When a surface Hf atom (bonded to 4 F and 4 O; 2.3 Å below the adsorbate-free surface's top heavy atom) beside intact adsorbed BF3 on fluorinated monoclinic HfO2(-111), with 18.3 F per nm² (coverage 0.76 per nm²) is calculated with r2SCAN+rVV10 (remark: the surface is metastable, as it has a lower form; a bond of the surface opens), the shortest bond length Hf-F is 2.06 Å, the longest bond length Hf-F is 2.19 Å, the shortest bond length Hf-O is 2.08 Å and the longest bond length Hf-O is 2.28 Å.